| Compound | System | Functional | Entropy of activation at 298 K and 1 bar (singlet pathway, from separated reactants) [J/(mol K)] | ΔE_ZPE (singlet TS minus separated reactants) [kJ mol⁻¹] |
|---|---|---|---|---|
| gas-phase reaction Si(OCH3)3(CH2CH2CH3) + Si(OH)3(Si(OH)3) → Si(OCH3)2(Si(OH)3)(CH2CH2CH3) + Si(OH)3(OCH3) | second reactant: a molecular model of an oxygen vacancy, which is an Si-Si bond; surface modeled: silica | ωB97X-D3(BJ) | -260.1 | 15.4 |
| gas-phase reaction between MoO2F2 and Si2H6 yielding the addition product MoO(SiH3O)(SiH3)F2 | - | ωB97X-D3(BJ) | -169.1 | 8.9 |